Simulation summary

Task: estimate the PBE0-D3(BJ) on r2SCAN+rVV10 geometries result for the reaction Ta-O + H2O → Ta-OH + H-O of one molecule with one Ta-O bond in amorphous Ta₂O₅ network (at the bond with the lowest transition state found) (remark: barely checked against measurements; a learned potential made the glass; probably about 0.2 eV too low, to judge by coupled cluster on molecules; the search is unsure in glasses with a metal; the attacked bond doesn't fully break; includes the molecule's move from another atom, where it may react more easily).
Answer: energy barrier relative to the most stable pre-reaction complex at the bond 0.43 eV

Q: What does rev-vdW-DF2 give for adsorbed CH₂CHCH₂ on Ru(0001)?
A: The closest C(ads)–Ru(surf) contact is 2.13 Å, the longest C–H bond in the adsorbed species is 1.14 Å and the C–C bond length in the adsorbate is 1.45 Å.

Q: What does CCSD(T)//ωB97X-D3(BJ) give for GeH₄ + GeH₂ → GeH₃GeH₃ (insertion, gas phase) (remark: the same calculation in ωB97M-V missed its lab check on activation energies; part of the path wasn't followed, so the barrier may be higher; its basis overbinds saddles with such heavy atoms, so the barrier is probably too low)?
A: The enthalpy barrier at 298 K for the singlet channel relative to the free reactants is -28.3 kJ/mol.

Q: What does LDA give for monoclinic (P21/c) Hf0.5Zr0.5O2 with Sc on 6.25% of the cation sites and compensating vacancies on 1.56% of the O sites (clamped to the polar phase's (111) plane at 0% biaxial strain, in its own lowest orientation, one quasi-random Hf15Zr15Sc2O63 cell) (remark: not checked against measurements; the monoclinic phase is strongly distorted)?
A: The mean static relative permittivity at constant strain is 23.9, the static out-of-plane κ at fixed strain, long axis ≈55° and twofold axis ≈55° from the film normal, normal within its acute angle is 22.2, the one third of the trace of the optical dielectric tensor is 5.10, the smallest principal component of the clamped static dielectric tensor is 17.0, the intermediate principal component of the static permittivity tensor (clamped) is 22.9 and the largest principal static relative permittivity ε^S is 31.8.

Task: estimate the HSE06-D3(BJ)//r2SCAN+rVV10 result for the reaction SiH2(g) → SiH2* (addition to dangling bonds; the Si atom bridges the two sites) at two bonded surface atoms (bare Si and bare Si) on otherwise H-terminated Si(110) (1.25 nm² cell) (remark: not checked against measurements; a structure isn't fully relaxed).
Answer: product energy referenced to the separated reactants -3.48 eV

Q: What does transition-state theory on HSE06-D3(BJ)//r2SCAN+rVV10 give for tetrakis(dimethylamido)hafnium adsorbed on a full inhibitor layer of (dimethylamino)trimethylsilane (bound by SiMe3(NMe2) + H* → SiC3H9* + C2H7N; 2.7 per nm²), less one molecule per cell, on a-MoO₃ surface (4.1 OH nm⁻²) representing the native oxide of molybdenum (1.46 nm² cell, gas at 10 Pa) (remark: not checked against measurements; one patch of a glass that a learned potential made; with estimated vibrations)?
A: The common logarithm of the fraction of sites occupied by the intact molecule at equilibrium at 250 °C, disregarding reactions is -5.1.

Task: estimate the r2SCAN result for NbIr (Pmma) (r2SCAN structure, axes b < c < a).
Answer: G/A (ballistic) across (111) 0.998 ×10¹⁵ S/m²

Q: What does CCSD(T)//ωB97X-D3(BJ) give for gaseous Ge2H4 (name: digermene)?
A: The ionisation energy (vertical) is 8.31 eV.

Q: What does HSE06 give for Ir on Ga's site in InGaZnO4 (P2/m) (with its cations ordered, net spin 1 μB at charge +3 and 0 μB at charge +2) (remark: such values missed their lab check)?
A: The Franck–Condon relaxation energy in charge state +3 after a vertical transition from charge state +2 is 0.74 eV, the Huang-Rhys parameter for charge state +3, from the relaxed geometry of charge state +2 is 19, the ħΩ (charge +3, +3/+2 configuration coordinate) is 32 meV, the Franck–Condon relaxation energy in charge state +2 after a vertical transition from charge state +3 is 0.84 eV, the Huang-Rhys parameter for charge state +2, from the relaxed geometry of charge state +3 is 21 and the ħΩ (charge +2, +3/+2 configuration coordinate) is 33 meV.

Q: What does LAK + Landauer transport give for bicrystal of bcc Mo with interstitial O at the asymmetric Σ33 33.6° boundary (2̄ 1̄3 5)∥(3̄ 3̄ 2) (site ranked 8 of 90 from the most stable by a learned potential, 0.72 solute atoms per nm²) (remark: the same calculation in r2SCAN missed its lab check on pure metals' clean boundaries)?
A: The segregation-induced change in GB specific resistance is 0.049 fΩ m², the resistance-area product is 0.936 fΩ m², the R̄ (incident from (2̄ 1̄3 5) grain) is 52.6 %, the R̄ (incident from (3̄ 3̄ 2) grain) is 52.1 % and the Landauer conductance per unit area is 0.5591 ×10¹⁵ S/m².

Task: estimate the rev-vdW-DF2 result for iodine loss from adsorbed SiBrI₂ (SiBrI₂* → SiBrI* + I*) on the Si/Ti-terminated C54-TiSi₂(131) slab with bulk axes a < b < c (remark: this method missed its lab check).
Answer: activation barrier relative to the adsorbed reactant 0.03 eV

Task: estimate the rev-vdW-DF2 result for the adjacent V_W + H_ads pair (substitutional vanadium plus adatom) in freestanding 1L-WSe₂ (2H) (remark: the same atoms are lower as another defect; not checked against measurements).
Answer: formation energy when neutral (from bcc V, H2 gas and bcc W) 0.39 eV

Q: What does r2SCAN + Kubo-Greenwood on PBEsol geometries give for randomly placed Ti atoms on Ta sites in Ta2N (P-3m1) (12.1 per 100 lattice sites, or 18% of the Ta sites, atoms at rest, averaged over directions) (remark: not checked against measurements; the extrapolation to zero broadening is over 20% unsure)?
A: The residual electrical resistivity is 10.0 uOhm cm and the residual resistivity per unit defect concentration is 0.82 μΩ cm per % of sites.

Task: estimate the PBEsol result for Li2CdGe (Fm-3m) (r2SCAN structure) (remark: the lattice has imaginary phonons at 295 K in one or more functionals).
Answer: resistivity–mean free path product, constant-λ approximation 11.1 ×10⁻¹⁶ Ω m²

Task: estimate the PBEsol result for a single Cu adatom on bare Si0.5Ge0.5(100), with buckled dimers (p(2×2)) (unreacted with the surface) (remark: the same calculation in r2SCAN+rVV10 missed its lab check).
Answer: Eb = E_slab + E_atom − E_slab+atom 2.92 eV

Q: What does scalar-relativistic PBE0 give for a neutral Ne atom interacting with a neutral Re atom in vacuum (lowest electronic state found, relative to the separate atoms) (remark: not checked against measurements)?
A: The interaction energy at a separation of 0.6 Å is 595.9 eV, the interaction energy at a separation of 0.7 Å is 336.4 eV and the interaction energy at a separation of 0.8 Å is 199.9 eV.